Computed values

| Compound | Symmetry | System | Functional | Remark | Ratio of step energies (this one's per length to that of the step along [011]) | Step formation energy per length (extrapolated to an isolated step from terraces 6.0 to 14.1 Å wide) [meV/Å] |
|---|---|---|---|---|---|---|
| aluminum | Fm-3m | step edge parallel to [010] between (100) terraces, unreconstructed, monatomic height | RPBE on rescaled PBEsol geometries | the same calculation in r2SCAN+rVV10 missed its lab check; not converged with the slab's thickness or the k-mesh | 1.46 | 48.2 |